Crystal & Case & Method & Remark & Quadrupole coupling C_Q of ¹¹⁵In [MHz] & Field-gradient asymmetry η \\
\hline
amorphous InGaZnO_x (In/Ga/Zn molar ratio 10/1/1) & In atom (bonded to 6 O; to 5 O without the defect; 3.45 Å from the defect) at an O vacancy (charge +2; the missing O was bonded to 3 In; nearest metals In at 2.1 Å, In at 2.3 Å, In at 2.5 Å, In at 2.9 Å and In at 3.4 Å) & r²SCAN & such values missed their lab check, which had only other elements; a learned potential made the glass & -331 & 0.80 \\